First-principles data

compound, space group, functional, result
Ag2HgSnSe3S, "Cm, monoclinic", r2SCAN+rVV10, zz component of the Ag electric-field-gradient tensor in its principal axis system -6.02 ×10²¹ V/m²; ηQ(Ag) 0.55; zz component of the Sn electric-field-gradient tensor in its principal axis system 1.89 ×10²¹ V/m²; ηQ(Sn) 0.94; zz component of the S electric-field-gradient tensor in its principal axis system 10.7 ×10²¹ V/m²; ηQ(S) 0.50
Fe3O2F2, "Pmma, orthorhombic", r2SCAN+U, Fe–O nearest-neighbor distance 1.93 Å; Fe–F nearest-neighbor distance 2.08 Å
ZrRhIrCu, "Pmmm, orthorhombic", DFT-r2SCAN, 3d orbital population per Cu atom (occupied states) 9.7; occupied Cu 3d band center relative to the Fermi level -2.81 eV
β-DyAl3, "R-3m, rhombohedral", DFT-r2SCAN, Dy 5d projected DOS at the Fermi level (states/eV per Dy atom) 0.40; Al 3p projected DOS at the Fermi level (states/eV per Al atom) 0.18
Gd(NO3)(OH)2, P21, r2SCAN+rVV10 shifted to the HSE06 gap, long-wavelength refractive index 1.77; high-frequency relative permittivity 3.13; refractive index at 589 nm 1.79; long-wavelength birefringence 0.145; double refraction for 589 nm light 0.154; νd 46
AgMgTe2, "Amm2, orthorhombic", r2SCAN+rVV10, resistivity–mean free path product along the worst axis 68.6 ×10⁻¹⁶ Ω m²
TiRh5Ga2, "I4/mmm, tetragonal", DFT-r2SCAN, zz component of the Ti electric-field-gradient tensor in its principal axis system -0.43 ×10²¹ V/m²; ηQ(Ti) 0.00; magnitude of the Ti quadrupole coupling constant 2.55 MHz; highest-frequency Ti NQR line 0.546 MHz; zz component of the Ga electric-field-gradient tensor in its principal axis system -3.11 ×10²¹ V/m²; ηQ(Ga) 0.00
Ba2Ca3Ag2, "C2/m, monoclinic", DFT-r2SCAN, second-order elastic constant C11 26.3 GPa; second-order elastic constant C12 16.4 GPa; second-order elastic constant C13 13.3 GPa; second-order elastic constant C22 27.1 GPa; second-order elastic constant C23 16.4 GPa; second-order elastic constant C33 25.3 GPa